With r2SCAN+rVV10, we obtain for La<sub>4</sub>Y<sub>3</sub>S<sub>8</sub> in C2/m a theoretical band gap of 0.00 eV.